Calculations on YSc2AlN4 (space group I-4m2) with DFT-PBEsol yield a density of 4.737 g/cm³, a mean distance to the nearest neighbour of 2.175 Å, a lattice constant a of 4.542 Å, a lattice constant c of 8.898 Å and a mean distance from the Al site to its 6 nearest neighbours of 2.226 Å. With GFN1-xTB (tight binding), we obtain for wurtzite indium phosphide an elastic constant C44 of 20.35 GPa, a Poisson's ratio (Hill average) of 0.333, a Vickers hardness (empirical estimate) of 3.832 GPa, a longitudinal speed of sound in a polycrystal of 4.733 km/s, a transverse speed of sound in a polycrystal of 2.366 km/s and an elastic Debye temperature of 264.4 K. In experiments on InP (F-43m), the Poisson's ratio is 0.36, the microindentation hardness is 4.1 GPa, the longitudinal speed of sound is 5.13 km/s and the transverse speed of sound is 3.1 km/s. In experiments on InP (zincblende, F-43m), the Debye temperature is 420 K (273 K, calorimetric). With DFT-r2SCAN, we obtain for CuAu-I-type GaSb0.5As0.5 a volume of 25.7 Å³ per atom. With DFT-PBE, we obtain for Ti3VO8 (space group P-4m2) a volume of 11.5 Å³ per atom.